Simulation summary

## pristine (1̄11) facet of m-HfO₂, surface Hf atom (bonded to 6 O and H; 1.4 Å below the adsorbate-free surface's top heavy atom) beside intact adsorbed SiHMe3, coverage 0.76 per nm²
r²SCAN ΔSCF on r²SCAN+rVV10 geometries results
remark: its lab check passed, but had no case like this; its calibration, in a metal, may not carry over; less sure for a transition metal in a compound
Hf 4f7/2 binding energy (referenced to the vacuum level of the adsorbate-free surface, calibrated to one measured line): 21.62 eV